Ca3Al2P4 (C2/c) / r2SCAN+rVV10 (remark: doubtful: it includes the strain energy of another functional's geometry) / energy of formation -1.19 eV per atom